Compound & Case & Functional & Remark & Result \\
\hline
aqueous-phase reaction between HF2⁻ and SiH(OH)2–OSiH3 (hydrogen silsesquioxane cluster model) that breaks the Si–O bond & 3 extra explicit H2O, [etchant] = 1 M, associative pathway & ωB97M-V/SMD//B3LYP-D4 & this method missed its lab check; the change with temperature is unreliable & activation free energy at 80 °C (largest rise from the reactants or any earlier minimum) 46.9 kJ/mol; log10 of the per-bond transition state theory rate in s⁻¹ at 80 °C in 1 M etchant 5.9 \\
the aqueous cleavage of the Ge-N bond of Ge(OH)3-NHGeH3 (a cluster model of germanium oxynitride) by H3PO4 & 3 further explicit waters, etchant at 1 mol/L, associative path & ωB97M-V/SMD//B3LYP-D4 & this method missed its lab check; the change with temperature is unreliable & activation free energy at 80 °C (largest rise from the reactants or any earlier minimum) 44.4 kJ/mol; log10 of the per-bond transition state theory rate in s⁻¹ at 80 °C in 1 M etchant 6.3; activation free energy at 160 °C (largest rise from the reactants or any earlier minimum) 45.0 kJ/mol; log10 of the per-bond transition state theory rate in s⁻¹ at 160 °C in 1 M etchant 7.5 \\
F⁻-induced Si–C bond scission in Si(OSiH3)2(OH)–CH3 (low-k SiCOH cluster model) in aqueous solution & 3 extra explicit H2O, [etchant] = 1 M, associative pathway & ωB97M-V/SMD//B3LYP-D4 & this method missed its lab check; the change with temperature is unreliable & activation free energy at 80 °C (largest rise from the reactants or any earlier minimum) 181.0 kJ/mol; log10 of the per-bond transition state theory rate in s⁻¹ at 80 °C in 1 M etchant -13.9 \\
Ge–O bond cleavage in GeCl3-OGeH3 (a cluster model of GeO2) by HF together with H3O⁺ in aqueous solution & associative reaction path, 1 M etchant as a preformed complex, 3 added explicit waters & ωB97M-V/SMD//B3LYP-D4 & this method missed its lab check; the change with temperature is unreliable & activation free energy at 80 °C (largest rise from the reactants or any earlier minimum) 58.9 kJ/mol; common logarithm of the transition-state theory (TST) rate per bond per second with 1 molar pre-associated etchant at 80 °C 4.2 \\
cleavage of the Sn–O bond by aqueous F⁻ in the Sn(OH)3-OSn(OH)3 cluster model of SnO2 & 1 M etchant, 3 more waters treated explicitly, bond from the metal to the incoming group forms first & ωB97M-V/SMD//B3LYP-D4 & this method missed its lab check; the change with temperature is unreliable; another path, with a much lower barrier, may be taken instead; the metal has fewer neighbors than in many solids, so may react far more easily than its film; the metal may hold too few waters; ωB97M-V's barriers on metals are below measured ones; forms with a further bridge, which can be much lower, were left out & activation free energy at 80 °C (largest rise from the reactants or any earlier minimum) 36.0 kJ/mol; log10 of the per-bond transition state theory rate in s⁻¹ at 80 °C in 1 M etchant 7.5 \\
the aqueous oxidation of the Si-Si bond of SiH(OH)-SiH2 in the ring SiH(OH)(SiH2)4 (a cluster model of amorphous silicon) by H2O2 & 3 further explicit waters, etchant at 1 mol/L, multistep oxidation & ωB97M-V/SMD//B3LYP-D4 & this method missed its lab check; the change with temperature is unreliable & activation free energy at 80 °C (largest rise from the reactants or any earlier minimum) 97.7 kJ/mol; log10 of the per-bond transition state theory rate in s⁻¹ at 80 °C in 1 M etchant -1.6 \\
reaction of the OH⁻ anion with Ga(OH)2(H2O)–PH2 (model compound for GaP) that cleaves the Ga–P linkage in water & with 4 extra water molecules treated explicitly, 1 mol L⁻¹ etchant, via hydrolysis & ωB97M-V/SMD//B3LYP-D4 & this method missed its lab check; the change with temperature is unreliable; the vibrations don't confirm a saddle; the metal has fewer neighbors than in many solids, so may react far more easily than its film; the metal may hold too few waters; ωB97M-V's barriers on metals are below measured ones & activation free energy at 80 °C (largest rise from the reactants or any earlier minimum) 90.3 kJ/mol; log10 of the per-bond transition state theory rate in s⁻¹ at 80 °C in 1 M etchant -0.5 \\
the aqueous cleavage of the Si-Si bond of Si(OH)F2-SiH3 (a cluster model of silicon) by HF2⁻ & 3 further explicit waters, etchant at 1 mol/L, associative path & ωB97M-V/SMD//B3LYP-D4 & this method missed its lab check; the change with temperature is unreliable & activation free energy at 80 °C (largest rise from the reactants or any earlier minimum) 62.6 kJ/mol; log10 of the per-bond transition state theory rate in s⁻¹ at 80 °C in 1 M etchant 3.6 \\
the aqueous oxidation of the Si-Si bond of SiH(SiH3)2-SiH3 (a cluster model of silicon) by H2SO5 & 3 further explicit waters, etchant at 1 mol/L, its parts already together, one-step oxidation & ωB97M-V/SMD//B3LYP-D4 & this method missed its lab check; the change with temperature is unreliable; probably too high, as this functional overestimates saddles with a long O-O bond & activation free energy at 80 °C (largest rise from the reactants or any earlier minimum) 145.5 kJ/mol; common logarithm of the transition-state theory (TST) rate per bond per second with 1 molar pre-associated etchant at 80 °C -8.7; activation free energy at 130 °C (largest rise from the reactants or any earlier minimum) 154.2 kJ/mol; common logarithm of the transition-state theory (TST) rate per bond per second with 1 molar pre-associated etchant at 130 °C -7.1 \\
the aqueous oxidation of the Si-Si bond of Si(OH)2F-SiH3 (a cluster model of silicon) by HO2⁻ & 3 further explicit waters, etchant at 1 mol/L, multistep oxidation & ωB97M-V/SMD//B3LYP-D4 & this method missed its lab check; the change with temperature is unreliable & activation free energy at 80 °C (largest rise from the reactants or any earlier minimum) 37.5 kJ/mol; log10 of the per-bond transition state theory rate in s⁻¹ at 80 °C in 1 M etchant 7.3 \\
the aqueous cleavage of the Si-Si bond of Si(SiH3)2(OH)-SiH3 (a cluster model of silicon) by OH⁻ with N(CH3)4⁺ & 3 further explicit waters, etchant at 1 mol/L, its parts already together, associative path & ωB97M-V/SMD//B3LYP-D4 & this method missed its lab check; the change with temperature is unreliable & activation free energy at 80 °C (largest rise from the reactants or any earlier minimum) 52.0 kJ/mol; common logarithm of the transition-state theory (TST) rate per bond per second with 1 molar pre-associated etchant at 80 °C 5.2 \\
aqueous-phase scission of the silicon–nitrogen bond in Si(OH)3-NHBH2 (a molecular model for SiBN) by HF & 3 extra explicit H2O, [etchant] = 1 M, associative pathway & ωB97M-V/SMD//B3LYP-D4 & this method missed its lab check; the change with temperature is unreliable; ωB97M-V's Si-N barriers are far below those from measured etch rates & activation free energy at 80 °C (largest rise from the reactants or any earlier minimum) 84.2 kJ/mol; log10 of the per-bond transition state theory rate in s⁻¹ at 80 °C in 1 M etchant 0.4 \\
scission of the Si-N bond of Si(OH)3-NHSiH3 (a Si3N4 model cluster) by HF2⁻ in aqueous solution & 3 extra explicit H2O, [etchant] = 1 M, associative pathway & ωB97M-V/SMD//B3LYP-D4 & this method missed its lab check; the change with temperature is unreliable; ωB97M-V's Si-N barriers are far below those from measured etch rates & activation free energy at 80 °C (largest rise from the reactants or any earlier minimum) 69.0 kJ/mol; log10 of the per-bond transition state theory rate in s⁻¹ at 80 °C in 1 M etchant 2.7 \\
reaction of the HF2⁻ anion with GeH(OH)2–SiH3 (model compound for SiGe) that cleaves the Ge–Si linkage in water & direct reaction in 1 M etchant without forming an adduct, 3 extra explicit solvent waters & ωB97M-V/SMD//B3LYP-D4 & this method missed its lab check; the change with temperature is unreliable; ωB97M-V's barriers for Ge and SiGe are far above those from measured etch rates & activation free energy at 80 °C (largest rise from the reactants or any earlier minimum) 151.7 kJ/mol; log10 of the per-bond transition state theory rate in s⁻¹ at 80 °C in 1 M etchant -9.6 \\
H2O2-mediated Al–O bond scission in the Al2O3 model cluster Al(OH)F(H2O)-OAl(OH)2(H2O) in water without cleavage of the etchant's O–O bond & 1 M etchant, 3 more waters treated explicitly, bond from the metal to the incoming group forms first & ωB97M-V/SMD//B3LYP-D4 & this method missed its lab check; the change with temperature is unreliable; the metal has fewer neighbors than in many solids, so may react far more easily than its film; the metal may hold too few waters; ωB97M-V's barriers on metals are below measured ones; forms with a further bridge, which can be much lower, were left out & activation free energy at 80 °C (largest rise from the reactants or any earlier minimum) 46.8 kJ/mol; log10 of the per-bond transition state theory rate in s⁻¹ at 80 °C in 1 M etchant 5.9 \\
the aqueous oxidation of the Si-Ge bond of SiH3-GeH3 (a cluster model of SiGe) by H2O2 & 3 further explicit waters, etchant at 1 mol/L, multistep oxidation & ωB97M-V/SMD//B3LYP-D4 & this method missed its lab check; the change with temperature is unreliable; ωB97M-V's barriers for Ge and SiGe are far above those from measured etch rates & activation free energy at 80 °C (largest rise from the reactants or any earlier minimum) 147.1 kJ/mol; log10 of the per-bond transition state theory rate in s⁻¹ at 80 °C in 1 M etchant -8.9 \\